We ran r2SCAN meta-GGA on BiCuSF2 (Cmcm) and found that its electron effective mass m* is 0.45 m0.

When Au4CuMn (P4/mmm, tetragonal) is calculated with r2SCAN meta-GGA, the maximum spin moment within an atomic sphere is 4.17 Bohr magnetons.